Simulation summary

Nb-V-Rh compound Nb2VRh [P4/mmm], +4.5% biaxial strain in the (001) plane by revTPSS => density of states N(E) averaged over approximately E_F ± 0.2 eV 0.975 states/eV per atom, ⟨v_F⟩ 3.027 10⁵ m/s, strain-induced change in total energy 58.02 meV per atom, average in-plane stress (tensile positive) 12.62 GPa
In2GaAsSb2 [P-4m2], at 6 GPa by r²SCAN => volume per atom 28.0 Å3/atom